adlayer of atomic Cl on Si-terminated IrSi(011) (axes b < a < c), 1.57 nm² cell | rev-vdW-DF2 (remark: not checked against measurements) | E_f per adsorbate at 10.2 nm⁻² (average, referenced to Cl2(g)) -1.75 eV
CHC on Pt(111), 1.29 nm² cell | r2SCAN+rVV10//rev-vdW-DF2 (remark: the surface itself rearranges) | average formation energy per adsorbate at a coverage of 3.1 nm⁻², relative to gas-phase CH4 and H2 3.10 eV | average formation energy per adsorbate at a coverage of 4.7 nm⁻², relative to gas-phase CH4 and H2 3.18 eV | average formation energy per adsorbate at a coverage of 5.4 nm⁻², relative to gas-phase CH4 and H2 3.25 eV | average formation energy per adsorbate at a coverage of 6.2 nm⁻², relative to gas-phase CH4 and H2 3.45 eV
Ta-adatom-covered ε-TaN(10-11) (N-terminated), 1.12 nm² cell | rev-vdW-DF2 (remark: not checked against measurements; lies above a mixture of thinner and denser layers in rev-vdW-DF2) | integral formation energy per adsorbate at 3.6 nm⁻², Ta(s) reference 0.94 eV | integral formation energy per adsorbate at 5.4 nm⁻², Ta(s) reference 0.86 eV | integral formation energy per adsorbate at 7.1 nm⁻², Ta(s) reference 0.78 eV | integral formation energy per adsorbate at 8.9 nm⁻², Ta(s) reference 0.69 eV | integral formation energy per adsorbate at 10.7 nm⁻², Ta(s) reference 0.60 eV | integral formation energy per adsorbate at 12.5 nm⁻², Ta(s) reference 0.54 eV
NH adlayer/MoSi2(10-11) (hexagonal phase, Si-terminated), 1.07 nm² cell | RPBE//rev-vdW-DF2 (remark: not checked against measurements) | average formation energy per adsorbate at a coverage of 0.9 nm⁻², relative to gas-phase NH3 and H2 -0.18 eV | average formation energy per adsorbate at a coverage of 5.6 nm⁻², relative to gas-phase NH3 and H2 -0.23 eV | average formation energy per adsorbate at a coverage of 7.5 nm⁻², relative to gas-phase NH3 and H2 -0.21 eV | average formation energy per adsorbate at a coverage of 9.4 nm⁻², relative to gas-phase NH3 and H2 -0.16 eV | average formation energy per adsorbate at a coverage of 11.2 nm⁻², relative to gas-phase NH3 and H2 -0.07 eV